With rev-vdW-DF2//r2SCAN+rVV10, we obtain for the reaction [C2H3O2]* + Ru(tmm)(CO)3 → [C2H3O2]Ru(tmm)(CO)2* + CO (Ru(tmm)(CO)3 = tricarbonyl(trimethylenemethane)ruthenium) at a full inhibitor layer of acetic acid (bound by AcOH → C2H3O2* + ½ H2; 7.2 per nm²), less one molecule per cell, on bare platinum(111) (cell footprint 1.67 nm²) (remark: not checked against measurements) a reaction energy before product desorption, relative to the separated reactants of -0.69 eV and an E(separated products) − E(separated reactants) of 1.08 eV.
Calculations on dicarbonyl(cyclopentadienyl)cobalt adsorbed on amorphous HfO2 with 6.7 OH per nm² (1.19 nm² cell) with r2SCAN+rVV10 (remark: not checked against measurements; one patch of a glass that a learned potential made) yield an energy of molecular adsorption, with negative values meaning bound of -1.01 eV.
Calculations on the reaction Si2Cl6 → Si(SiCl3)Cl2* + Cl* at a full inhibitor layer of aniline (bound by aniline → C6H6N* + ½ H2; 2.7 per nm²), less one molecule per cell, on bare tungsten(110) (1.48 nm² supercell, gas pressure 10 Pa) with transition-state theory on optB88-vdW//r2SCAN+rVV10 (remark: not checked against measurements; other bonds change too; with estimated vibrations) yield a log10 of net reaction events per site per second at 250 °C, disregarding competing reactions of 4.1, a log10 of net reaction events per site per second at 400 °C, disregarding competing reactions of 4.1 and a log10 of net reaction events per site per second at 550 °C, disregarding competing reactions of 3.3.
With transition-state theory on r2SCAN+rVV10, we obtain for the reaction O-H* + MoCl5 → O-MoCl4* + HCl at a full inhibitor layer of (dimethylamino)trimethylsilane (bound by SiMe3(NMe2) + H* → SiC3H9* + C2H7N; 2.7 per nm²) on amorphous MoO3 with 4.1 OH per nm² (a model of molybdenum's native oxide) (1.46 nm² cell, gas at 10 Pa) (remark: not checked against measurements; a product has no bond to the surface, and might desorb; a surface atom is drawn up, over an unknown barrier; an electron may have moved between the precursor and the surface; from a constrained structure, not a true saddle; its electronic state is in doubt; may be too low, as electrons probably enter the slab's coarsely sampled conduction band; one patch of a glass that a learned potential made; the true top may be higher; with estimated vibrations) a log10 of net reaction events per site per second at 250 °C, disregarding competing reactions of 3.1, a log10 of net reaction events per site per second at 400 °C, disregarding competing reactions of 2.3 and a log10 of net reaction events per site per second at 550 °C, disregarding competing reactions of 1.9.
With transition-state theory on optB88-vdW//r2SCAN+rVV10, we obtain for the reaction [C4H9S]* + AlHMe2 → Me* + [C4H9S]AlHMe (AlHMe2 = hydridodimethylaluminium) at a full inhibitor layer of butanethiol (bound by BuSH → C4H9S* + ½ H2; 6.1 per nm²) on bare copper(111) (1.48 nm² supercell, gas pressure 10 Pa) (remark: not checked against measurements; from a constrained structure, not a true saddle; the top may be a constrained point on the way into the layer; with estimated vibrations) an Arrhenius Ea of the reaction from the adsorbed state at 250 °C of 2.21 eV, a log10(k/s⁻¹) from the adsorbed state at 250 °C of -8.6 and a log10 of the reactive sticking coefficient at 250 °C of -21.4.
With transition-state theory on rev-vdW-DF2//r2SCAN+rVV10, we obtain for the reaction Ru(EtCp)* + H2 → RuH(EtCp)* + H* (with that H on an atom that held the fragment) on amorphous SiO2 with 4.1 OH per nm² after the reaction O-H* + Ru(EtCp)(NC4H4) → O-Ru(EtCp)* + pyrrole (1.45 nm² supercell, gas pressure 10 Pa) (remark: not checked against measurements; no saddle was found; one patch of a glass that a learned potential made; the precursor's own reaction is doubtful; the slab has a lower form) a log10 of the forward rate per site in s⁻¹ at 250 °C, ignoring the reverse reaction of -3.5.
With transition-state theory on ωB97M-V//r2SCAN+rVV10, we obtain for H2 adsorbed on β-Si3N4(0001) with 6.0 OH and 6.0 NH per nm², carrying the product of O-H* + Ru(EtCp)(NC4H4) → O-Ru(EtCp)* + pyrrole (cell footprint 1.50 nm²) (remark: not checked against measurements; the slab has a lower form) an Ea(molecular desorption, 250 °C) in the Arrhenius rate law of 0.49 eV, a log10 of the molecular desorption rate constant in s⁻¹ at 150 °C of 9.4, a log10 of the molecular desorption rate constant in s⁻¹ at 250 °C of 10.5, a log10 of the molecular desorption rate constant in s⁻¹ at 350 °C of 11.3 and a log10 of the molecular desorption rate constant in s⁻¹ at 450 °C of 11.8.
Calculations on the reaction Ru(PhEt)(Et-chd) → Ru(PhEt)* + Et-chd (with further changes of bonds; Ru(PhEt)(Et-chd) = (1-ethyl-1,4-cyclohexadiene)(ethylbenzene)ruthenium) on O-terminated TiN(111) with 1 ML O on the sites of the next N layer and H on 1/3 of the O atoms (0.93 nm² supercell, gas pressure 10 Pa) with transition-state theory on rev-vdW-DF2//r2SCAN+rVV10 (remark: this method missed its lab check on sticking probabilities; crowded by its periodic images; from a constrained structure, not a true saddle; other bonds change too; with estimated vibrations) yield a log10 of net reaction events per site per second at 150 °C, disregarding competing reactions of -7.1, a log10 of net reaction events per site per second at 250 °C, disregarding competing reactions of -6.6, a log10 of net reaction events per site per second at 350 °C, disregarding competing reactions of -6.2 and a log10 of net reaction events per site per second at 450 °C, disregarding competing reactions of -5.8.
Calculations on Mo(CO)6 adsorbed on a full inhibitor layer of butyltrihydroxysilane (bound by Si(nBu)(OH)3 → SiC4H11O3* + ½ H2; 5.2 per nm²), less one molecule per cell, on bare molybdenum(110) (cell footprint 1.54 nm²) with r2SCAN+rVV10 (remark: the reference layer relaxed to a lower form) yield a closest O···H contact, O of the molecule to H of an inhibitor of 2.49 Å, a z-position of the precursor Mo relative to the top heavy atom of the undisturbed layer of 1.9 Å and an adsorbate net charge from Bader analysis of -0.06 e.
With optB88-vdW//r2SCAN+rVV10, we obtain for the reaction [C2H3O2]* + HfCl4 → Cl* + [C2H3O2]HfCl3* at a full inhibitor layer of acetic acid (bound by AcOH → C2H3O2* + ½ H2; 5.2 per nm²) on bare TaN(100) (cubic, distorted) (cell footprint 1.54 nm²) (remark: not checked against measurements; the ideal slab's distortion is peculiar to this cell) a transition-state level, with the zero of energy at the separated reactants of 0.42 eV.
Calculations on an inhibitor layer of aniline (bound by aniline → C6H6N* + ½ H2) on bare Rh(111) (0.99 nm² cell) with RPBE//r2SCAN+rVV10 (remark: r2SCAN+rVV10 missed its lab check on layers' densities and losses; its electronic state is in doubt) yield a differential adsorption reaction energy per molecule, 0 → 1 molecules/nm² (negative = exothermic) of -0.04 eV.
Calculations on the reaction Mo(CO)3(cht·H)* + H2 → MoH(CO)3* + cht·H2 on amorphous WO3 with 4.1 OH per nm² (a model of tungsten's native oxide), carrying the product of O-H* + Mo(cht)(CO)3 → O-Mo(CO)3(cht·H)* (1.46 nm² cell, gas at 10 Pa) with transition-state theory on optB88-vdW//r2SCAN+rVV10 (remark: not checked against measurements; a higher saddle may lie on the way; one patch of a glass that a learned potential made; the precursor's own reaction is doubtful) yield an Arrhenius Ea of the reaction from the adsorbed state at 250 °C of 1.25 eV, a log10(k/s⁻¹) from the adsorbed state at 250 °C of -2.2 and a log10 of the reactive sticking coefficient at 250 °C of -14.1.